Calculated properties

DFT (LDA) predicts that ZrTiN (Pmn21) (remark: doubtful: it includes the strain energy of another functional's geometry) has a formation energy of -1.67 eV/atom. PET-MAD-S 1.6 (machine-learned potential) predicts that the TiNb2Cu (110) surface (P4mm) (t_film = 9.2 Å) has a surface energy of 2.09 J/m2.